Crystal, System, Method, Remark, Core-level Si 2p3/2 binding-energy shift (relative to Si bonded to 3 O and C in gaseous Si(nPr)(OMe)3) [eV]
a-SiO2 with OH coverage of 4.1 nm⁻², "Si atom (in C4H10OSi; bonded to O and C, and to 2 O of the surface) of the adsorbed product of the step O-H* + O-Si(nPr)(OMe)2* → (O)2Si(nPr)(OMe)* + MeOH (earlier: Si(nPr)(OMe)3 binds at O-H and loses OMe as MeOH), adsorption density 0.69 nm⁻²", HSE06 ΔSCF on r²SCAN+rVV10 geometries, "not checked against measurements; one small patch, and a learned potential made the glass; the surface is metastable, as it has a lower form; the product may have lower forms", 1.02